Compound & Space group & System & Theory & Remark & Result \\
\hline
MgMn$_{2}$Se$_{4}$ & Fd$\bar{3}$m, no. 227 & NSP calculation & r2SCAN & doubtful & density of states within about 0.4 eV of the Fermi level 1.577 states/eV per atom \\
NbWMo$_{2}$Se$_{8}$ & Pmm2, no. 25 & (010) biaxial strain, ε = +0.8% & GFN1-xTB (tight binding) & - & density of states within about 0.4 eV of the Fermi level 0.308 states/eV per atom; energy relative to the unstrained cell 1.224 meV/atom; mean in-plane stress, positive in tension 1.203 GPa \\